At the rMS-RPBEl level, the (100) face of Pd2W (space group Immm, #71) (5.5 Å thick) shows an E_vac − E_F of 4.5 eV.
At the PET-OMAD-S (machine-learned potential) level, the (001) face of Ge6MgRh4 (space group I-42m, #121) (4.5 Å thick) shows a surface energy σ of 1.4 J m⁻².
According to MACE-MPA-0 (machine-learned potential), Al2GaHf (space group F222, #22) has a mixing enthalpy with respect to I4/mmm HfGa3 and I4/mmm HfAl3 of 5.241 meV per atom.
According to r2SCAN meta-GGA, F4K2Ni (space group I4/mmm, #139) (remark: not the ground state) has a ΔH_f of -2.7 eV per atom.